Calculated properties

Within revPBE+D3(BJ), Au3CuSn4 in C2/m is found to have a density of states within about 0.2 eV of the Fermi energy of 0.327 states/eV per atom.
A neutral In-on-Ga antisite in In2GaAlN4 in P3m1 (32-atom cell, from the pure elements) was studied in PET-OMat-S (machine-learned potential), where its E_form equals 1.10 eV.
Within PBE+D3, the monoclinic AlGaNP(010) surface in Cm, #8 (8.7 Å film) is found to have an ionization potential of 4.80 eV.
Within DFT-r2SCAN, the (100) surface of HfO2 in P42/nmc (3.6 Å film) is found to have an ionization potential of 6.38 eV.
In the lab, AgAlSe2 (I-42d) shows a density of 5.07 g/cm³ (chalcopyrite, X-ray) and a = 5.968, c = 10.77 Å (chalcopyrite, 298 K). chalcopyrite silver aluminum selenide was studied in DFT-PBEsol, where its mass per unit volume equals 5.048 g/cm3, its average nearest-neighbor distance equals 2.456 angstrom, its a equals 5.908 angstrom, its c-axis lattice parameter equals 11.04 angstrom and its avg. distance from Ag to its 4 NNs equals 2.611 angstrom.
orthorhombic AlGa2P2As in Imm2, #44 was studied in DFT-PBEsol, where its E_f equals -0.41 eV/atom.
Within HSE06@PBE, GaTeCl in Pnnm is found to have a theoretical Eg (direct) of 3.094 eV.
Within DFT (LDA), the (101) surface of CoNiSi4 in P4/mmm (9.2 Å film) is found to have a density of states within about 0.2 eV of the Fermi energy of 0.220 states/eV per atom.